First-principles data

[r2SCAN on HSE06 geometries] HfO2 (space group Pca21, No. 29), Zr-for-Hf substitution next to a C-for-O substitution, charge -1, spin 1/2, on the O site with 4 Hf at a mean 2.18 Å, about C1 symmetry, nucleus: O with 3 Hf at 2.02 to 2.16 Å, 2.84 Å from the atom with the most spin (remark: this charge is never the stable one; the electron may be partly the host's own): ¹⁷O NQCC = 1.62 MHz, Voronoi atomic spin population ρ = 0.017 electrons